DFT results

| Formula | Symmetry | System | observed | Method | Theoretical bandgap [eV] |
|---|---|---|---|---|---|
| molybdenum dinitride | P-6m2, no. 187 | - | - | HSE06 | 1.29 |
| Cd₂In₂BiSbSe₂ | Pm, no. 6 | 1 + 1 superlattice | - | HSE12s | 0.00 |
| AuB2 | P6/mmm | - | - | TM | 0.00 |
| cubic perovskite sodium niobate | - | - | optical gap 3.29 eV (cubic, powder, polymerised gel synthesis, UV-visible absorption) | HSE06 | 3.00 |